Simulation summary

Calculations on ZnRb2GeSe4 [I-42m] with r2SCAN+rVV10 yield a frequency of the highest phonon mode of 297 cm^-1, a frequency of the uppermost LO branch as q → 0 of 297 cm^-1, an average phonon wavenumber of 131 cm^-1, a ΘD from the first moment of the phonon DOS of 251 K, a largest gap in the phonon spectrum of 35 cm^-1 and a phonon zero-point energy EZP of 24.3 meV/atom.
Calculations on CoFeAlO4 [P4122] with r2SCAN+U yield a frequency of the highest phonon mode of 725 cm^-1, an average phonon wavenumber of 400 cm^-1, a ΘD from the first moment of the phonon DOS of 768 K, a largest gap in the phonon spectrum of 0 cm^-1, a phonon zero-point energy EZP of 74.5 meV/atom and a constant-volume specific heat capacity at 298 K of 0.617 J/(g K).
Calculations on CrAl2S4 [I-4] with r²SCAN yield a frequency of the highest phonon mode of 503 cm^-1, a frequency of the uppermost LO branch as q → 0 of 503 cm^-1, an average phonon wavenumber of 262 cm^-1, a ΘD from the first moment of the phonon DOS of 503 K, a largest gap in the phonon spectrum of 35 cm^-1 and a phonon zero-point energy EZP of 48.8 meV/atom.
Calculations on Bi2MgCrO6 [P-1] with r2SCAN+U (remark: has imaginary modes; may be too low, without LO-TO splitting) yield a frequency of the highest phonon mode of 665 cm^-1.
As measured, KH2PO4 (I-42d) has a Debye temperature of 237 K (from elastic constants). With r²SCAN, we obtain for ferroelectric monopotassium phosphate a frequency of the highest phonon mode of 2638 cm^-1, a frequency of the uppermost LO branch as q → 0 of 2638 cm^-1, an average phonon wavenumber of 730 cm^-1, a ΘD from the first moment of the phonon DOS of 1400 K, a largest gap in the phonon spectrum of 1082 cm^-1 and a phonon zero-point energy EZP of 135.7 meV/atom.
Calculations on Ba2CdB2O6 [C2/m] with r²SCAN yield a frequency of the highest phonon mode of 1334 cm^-1, a frequency of the uppermost LO branch as q → 0 of 1333 cm^-1, an average phonon wavenumber of 429 cm^-1, a ΘD from the first moment of the phonon DOS of 824 K, a largest gap in the phonon spectrum of 226 cm^-1 and a phonon zero-point energy EZP of 79.9 meV/atom.
With r²SCAN, we obtain for cobalt digermanide [I4/mcm] a frequency of the highest phonon mode of 323 cm^-1, an average phonon wavenumber of 166 cm^-1, a ΘD from the first moment of the phonon DOS of 319 K, a largest gap in the phonon spectrum of 0 cm^-1, a phonon zero-point energy EZP of 30.9 meV/atom and a constant-volume specific heat capacity at 298 K of 0.346 J/(g K).
With r²SCAN, we obtain for dilithium peroxide [P-62m] a frequency of the highest phonon mode of 895 cm^-1, an average phonon wavenumber of 400 cm^-1, a ΘD from the first moment of the phonon DOS of 767 K, a largest gap in the phonon spectrum of 174 cm^-1, a phonon zero-point energy EZP of 74.4 meV/atom and a constant-volume specific heat capacity at 298 K of 1.60 J/(g K).